DFT results

At the the learned potential PET-MAD (on structures that it relaxed and DFT didn't) level, AcAlO3 in Pm-3m (ion: Cu, by: interstitial) shows a Cu interstitial migration barrier (MLIP) of 0.51 eV and a 3D migration barrier of interstitial Cu (machine-learning potential) of 0.51 eV.

According to the learned potential PET-MAD (on structures that it relaxed and DFT didn't), ordered Ga₀.₅Al₁.₅O₃ in R3 (ion: Cu, by: interstitial) has a Cu interstitial migration barrier (MLIP) of 0.99 eV and a 3D migration barrier of interstitial Cu (machine-learning potential) of 2.84 eV.

According to the learned potential PET-MAD (on structures that it relaxed and DFT didn't), BaZrSi₃O₉ in P6̄c2 (ion: Cu, by: interstitial) has a Cu interstitial migration barrier (MLIP) of 0.93 eV and a 3D migration barrier of interstitial Cu (machine-learning potential) of 1.52 eV.

At the the learned potential PET-MAD (on structures that it relaxed and DFT didn't) level, melilite-type Y₂Be₂GeO₇ (ion: Cu, by: interstitial) shows a Cu interstitial migration barrier (MLIP) of 0.84 eV and a 3D migration barrier of interstitial Cu (machine-learning potential) of 0.97 eV.

At the the learned potential PET-OMat (on structures that it relaxed and DFT didn't) level, DyPaO4 in R-3m (ion: Cu, by: interstitial) shows a Cu interstitial migration barrier (MLIP) of 1.34 eV and a 3D migration barrier of interstitial Cu (machine-learning potential) of 3.93 eV.